First-principles data

rhombohedral Sb2S2Se (space group R-3m, #166), at a pressure of 2 GPa | rev-vdW-DF2 | lowest zone-center optical phonon frequency (negative if imaginary): 61.37 cm-1